HSE gives the (11-20) surface of Cs2SiH6 in P-3m1, #164 (slab thickness = 11.5 Å) an electron affinity of 1.57 eV. r²SCAN predicts that SnZr2 in Pnma, #62 has a volume of 22.3 Å³/atom. LAK predicts that a sheet of CrS2 in R3m (2 layers) has an electron effective mass of 0.86 m_e. GGA-PBEsol gives the (11-20) surface of MoNbHf2C4 in R3m, #160 (slab thickness = 6.4 Å) a work function of 3.80 eV. mBEEF predicts that neutral Ca on the I site in Ca2KO6I in R3, #146 (supercell size: 40 atoms, reference: pure elements) (remark: doubtful: it includes the strain energy of another functional's geometry) has a formation energy of 3.08 eV. HSE predicts that a Cd substitutional on Tl in TlKO2 in R-3m, #166 (substitution level 1/13) has a calculated widest gap near the Fermi level of 1.517 eV, a calculated gap between filled and empty levels of 0.357 eV, a net spin moment of the cell of 1 μB and a largest spin moment on one atom of 0.138 μB. GGA-PBEsol predicts that Zr2Co12GaSi6 in P1 (middle pair) has an interaction energy of the pair (negative for attraction) of 0.644 eV. DFT-LDA gives the (111) surface of Fe in Fm-3m, #225 (slab thickness = 11.8 Å) (remark: doubtful: it includes the strain energy of another functional's geometry) a surface energy of 3.52 J/m2. Experiment gives Fe (Im-3m) a mean surface energy of 2.17 J/m². GGA-PBEsol gives neutral Zr on the Ti site in Al3TiZr2 in P63/mmc, #194 (cell size N_atoms = 36) a density of states within about 0.4 eV of the Fermi level of 0.928 states/eV per atom. r²SCAN predicts that Nb3Mn8In in P3m1 (remark: doubtful) has a density of states within about 0.4 eV of the Fermi level of 0.922 states/eV per atom, a spin polarisation near the Fermi level of 19.33 % and a largest spin moment on one atom of 2.342 μB. HSE06+D3(BJ) predicts that a Si substitutional on Bi (next to 3 Bi) in sulphotsumoite (Bi3Te2S) (substitution level 1/18) (remark: doubtful) has a net spin moment of the cell of 0.500 μB and a largest spin moment on one atom of 0.085 μB. HSE gives neutral Al on the Fe site in AlFeF6 in P-31c, #163 (cell size N_atoms = 48) a mean outward shift of the defect site's first shell of neighbours of -0.102 Å and a largest shift of a host atom of 0.103 Å.